Calculated properties

CH₂CH₂OH adsorbed on Ru(0001) precovered with 1.3 dmbd per nm², 1.59 nm² cell, dmbd: 2,3-dimethylbutadiene by rev-vdW-DF2 (remark: this method missed its lab check on clean surfaces; the clean surface's cell may differ in width) -> coverage-induced change in adsorption energy from the clean surface (positive if weaker) 0.22 eV